formula & case & theory & remark & thermodynamic energy threshold E_thr at 0 K [eV] \\
\hline
the gas-phase dissociative ionization e⁻ + tBuNH2 → NHtBu⁺ (rearranged) + H + 2 e⁻ & parent molecule: tert-butylamine & PBE0-D3(BJ)//ωB97X-D3(BJ) & - & 9.05 \\
H atom loss on electron ionization of gaseous HSCH2CH2SH leaving a rearranged HSCHCH2SH⁺ cation and 2 free electrons & parent molecule: 1,2-ethanedithiol & ωB97M-V//ωB97X-D3(BJ) & not checked against measurements & 10.80 \\
the gas-phase dissociative electron attachment e⁻ + RhF2(NH2) → RhF2 + NH2⁻ & - & CCSD(T)//ωB97X-D3(BJ) & not checked against measurements; a ground state's spin is unsure & 1.17 \\
gas-phase dissociative electron attachment e⁻ + AlH(iPr) → AlH + iPr⁻ & - & ωB97M-V//ωB97X-D3(BJ) & not checked against measurements & 1.67 \\
dissociative attachment of a free electron to an isolated IrF molecule producing Ir and F⁻ & - & ωB97M-V//ωB97X-D3(BJ) & not checked against measurements; includes a large, rough spin-orbit shift & 0.84 \\
reaction CH2Cl(g) + e⁻ → CHCl⁺(g) + H(g) + 2e⁻ & - & PBE0-D3(BJ)//ωB97X-D3(BJ) & not checked against measurements & 13.49 \\
gas-phase dissociative electron attachment e⁻ + Sn(OH)(Me-amd) → Sn(OH) + Me-amd⁻ & Me-amd: N,N'-dimethylacetamidinato & B2GP-PLYP-D3(BJ)//ωB97X-D3(BJ) & not checked against measurements & 1.89 \\
gas-phase dissociative electron attachment e⁻ + iPr → CMe2⁻ + H & parent molecule: isopropyl radical & PBE0-D3(BJ)//ωB97X-D3(BJ) & not checked against measurements & 4.12 \\